First-principles data

crystal & space group & method & remark & maximum zone-center phonon frequency (no LO-TO splitting) [cm⁻¹] \\
\hline
CeIr & P63/mmc & PET-OMat-S (machine-learned potential) & without LO-TO splitting & 157 \\